Simulation summary

harmonic transition-state theory on RPBE//rev-vdW-DF2 gives the surface reaction COOH_ads → COH_ads + O_ads on single-crystal Ir(211) a decadic logarithm of the forward rate coefficient in s⁻¹ at 200 °C of -7.3, a decadic logarithm of the forward rate coefficient in s⁻¹ at 300 °C of -3.8, a decadic logarithm of the forward rate coefficient in s⁻¹ at 400 °C of -1.4 and a log₁₀(k_−1/s⁻¹), reverse step, per site with θ = 1 for each reacting adsorbate, T = 300 °C of -4.8. r2SCAN+rVV10 predicts that antipolar o-HfO$_2$ (Pbca) with 12.5% of cation sites occupied by Y and 12.5% by Nb (relaxed lattice parameters and positions (zero stress), one Hf$_{24}$Y$_4$Nb$_4$O$_{64}$ SQS, no configurational averaging) (remark: not checked against measurements) has a shortest cell edge in the pseudocubic setting of 5.013 Å, an intermediate pseudocubic lattice parameter of 5.073 Å and a maximum pseudocubic lattice parameter of 5.233 Å. ωB97M-V//ωB97X-D3(BJ) gives the gas-phase dissociation Rh(EtCp)(CO) → Rh(EtCp) + CO (remark: not checked against measurements; far from the other functionals; a ground state's spin is unsure) a BDE(0 K) of 1.79 eV. RPBE//rev-vdW-DF2 predicts that Al(N(CH$_3$)$_2$)Cl* dissociation to AlCl* + N(CH$_3$)$_2$* on γ-TiAl(110) (Al-terminated) (remark: this method puts whole depositions too far uphill) has a reaction energy relative to isolated adsorbed species, without coadsorbate interactions of 0.41 eV. rev-vdW-DF2 gives the reaction Si(CH3)(N(C(CH3)(NCH3))(CH3))* → SiN(C(CH3)(NCH3))(CH3)* + CH3* on Cu(111) a Si–C distance in the transition state, breaking bond of 2.84 Å, a magnitude of the TS imaginary frequency with the slab atoms held fixed of 113 cm^-1, a Bader charge on the adsorbate in the transition state (net) of 0.10 e and a zero-point energy correction to the forward activation energy of -0.02 eV. RPBE//rev-vdW-DF2 gives H atom transfer from adsorbed CHOH to the Si-terminated (112) surface of tetragonal MoSi$_2$, leaving HCO* (remark: not checked against measurements; the surface itself rearranges) a reaction energy relative to isolated adsorbed species, without coadsorbate interactions of -0.49 eV. r2SCAN+rVV10 gives one H2O molecule in bridged organosilica glass (SiCOH) with 25% CH$_2$ and 75% O bridges (simulated as Si$_{32}$C$_{16}$O$_{48}$H$_{32}$) (static structure, most stable location in one simulation box, center-to-nearest-atom distance in undisturbed glass: 2.35 Å, shortest contact: H···O 2.20 Å) (remark: the glass is a bond-switching model) a harmonic vibrational frequency of the guest's 7th highest mode with the glass atoms frozen of 150 cm^-1, a harmonic vibrational frequency of the guest's 8th highest mode with the glass atoms frozen of 80 cm^-1 and a harmonic vibrational frequency of the guest's 9th highest mode with the glass atoms frozen of 60 cm^-1. transition-state theory on rev-vdW-DF2//r2SCAN+rVV10 gives bis(tert-butylimido)bis(dimethylamido)molybdenum adsorbed on a full inhibitor layer of acetylacetone (enol) (bound by Hacac → C5H7O2* + ½ H2; 3.3 per nm²), less one molecule per cell, on clean (110) facet of Mo (1.54 nm² surface unit cell, gas-phase pressure of 10 Pa) (remark: not checked against measurements; with estimated vibrations) a log10(equilibrium coverage) of the molecularly adsorbed species at 250 °C, as a fraction of sites and with reactions neglected of -9.2.